Ni(tmeda) adsorbed on Al/Ni-terminated NiAl(110), tmeda: tetramethylethylenediamine | rev-vdW-DF2 | nearest-neighbor distance from adsorbate Ni to surface Ni: 2.43 Å | d(Ni_ads–Al_surf), shortest: 2.58 Å | d_Ni–N of the adsorbed species: 2.16 Å | d_C–N of the adsorbed species: 1.48 Å | C-C bond length of the adsorbed species: 1.51 Å
Ni(CO) adsorbed on Ni(111) | rev-vdW-DF2 | nearest-neighbor distance from adsorbate Ni to surface Ni: 2.31 Å | d(C_ads–Ni_surf), shortest: 1.89 Å | d_Ni–C of the adsorbed species: 2.33 Å | d_Ni–O of the adsorbed species: 2.03 Å | d_C–O of the adsorbed species: 1.24 Å